compound, symmetry, theory, remark, result
TlLi2Cl3, Immm, PET-MAD-S 1.6 (machine-learned potential), -, shear modulus (VRH average) 13.12 GPa; Young's modulus E in the Hill approximation 34.02 GPa; Poisson's ratio (Hill) 0.297; vL (polycrystal) 3.375 km s⁻¹; vt (polycrystal) 1.814 km s⁻¹; θD from the mean sound velocity 213.5 K
HgZnSe2, Cmmm, Stillinger-Weber (force field), -, "shear modulus (VRH average) 19.60 GPa; Young's modulus E in the Hill approximation 53.03 GPa; highest phonon frequency at q = 0 for the cell used in the calculation 345.6 cm⁻¹; energy of mixing ΔE_mix (reference states: HgSe and ZnSe, both in space group P42/mnm) 8.952 meV per atom; Poisson's ratio (Hill) 0.352; vL (polycrystal) 3.676 km s⁻¹"
ZnCuAuBa, R3m, SevenNet-l3i5 (machine-learned potential), -, shear modulus (VRH average) 14.33 GPa; Young's modulus E in the Hill approximation 39.09 GPa; C11 84.60 GPa; C12 42.64 GPa; C13 30.04 GPa; C33 65.22 GPa
Au2AsPSe8, P1, rVV10, -, "shear modulus (VRH average) 8.04 GPa; Young's modulus E in the Hill approximation 21.15 GPa; highest phonon frequency at q = 0 for the cell used in the calculation 419.4 cm⁻¹; energy of mixing ΔE_mix (reference states: AuPSe4 and AuAsSe4, both in space group P-1) 0.118 meV per atom; Poisson's ratio (Hill) 0.316"
Be4SiGe, R-3m, PET-OMAD-S (machine-learned potential), -, shear modulus (VRH average) 45.60 GPa; Young's modulus E in the Hill approximation 117.0 GPa; C11 168.6 GPa; C12 58.47 GPa; C13 44.12 GPa; C33 180.8 GPa
Zn3Mg3SiO8, C2/m, DFT-PBEsol, -, shear modulus (VRH average) 85.00 GPa; Young's modulus E in the Hill approximation 216.8 GPa; Poisson's ratio (Hill) 0.276; vL (polycrystal) 7.565 km s⁻¹; vt (polycrystal) 4.211 km s⁻¹
Hf2Sc2O7, C2/m, MACE-MPA-0 (machine-learned potential), doubtful: the cell is unstable against strain in DFT, shear modulus (VRH average) 41.89 GPa; Young's modulus E in the Hill approximation 113.1 GPa; Poisson's ratio (Hill) 0.349; vL (polycrystal) 5.649 km s⁻¹; vt (polycrystal) 2.717 km s⁻¹; θD from the mean sound velocity 369.8 K
ZrOHI, R-3m, MACE-MPA-0+D3(BJ) (machine-learned potential), -, shear modulus (VRH average) 19.76 GPa; Young's modulus E in the Hill approximation 51.38 GPa; C11 177.8 GPa; C12 65.77 GPa; C13 1.33 GPa; C33 34.29 GPa